Computed values

cesium thallium aluminum chloride (Cs2TlAlCl6) (Fm-3m, #225) by PBEsol → Poisson's ratio (Hill average) 0.334, longitudinal speed of sound in a polycrystal 2.985 km/s, transverse speed of sound in a polycrystal 1.490 km/s, elastic Debye temperature 159.8 K
iron rhodium selenide (FeRh2Se4) (P-1, #2) by PBEsol → volume 17.0 Å³ per atom
germanium ditelluride (Pa-3, #205) by r²SCAN (remark: doubtful) → density of states within about 0.4 eV of the Fermi level 0.437 states/eV per atom
Pb3Te4 (C2/m) by PBEsol → formation energy -0.24 eV per atom
C8H10 (Pbca, #61), -4.5% biaxial strain in the (100) plane by rVV10 (remark: without LO-TO splitting) → highest zone-center phonon frequency 3336 cm⁻¹
calcium nickel aluminum arsenide (CaNi2AlAs) (I-4m2, #119) by MACE-MPA-0 (machine-learned potential) → elastic constant C44 45.14 GPa, Poisson's ratio (Hill average) 0.316, longitudinal speed of sound in a polycrystal 4.880 km/s, transverse speed of sound in a polycrystal 2.534 km/s, elastic Debye temperature 329.8 K
BaTl2Se2O8 (R-3m) by r²SCAN → bulk modulus 39 GPa
titanium gallium nitride (Ti6Ga2N) (Fm-3m, #225) by MACE-MPA-0 (machine-learned potential) (remark: doubtful: the cell is unstable against strain in DFT) → bulk modulus 137 GPa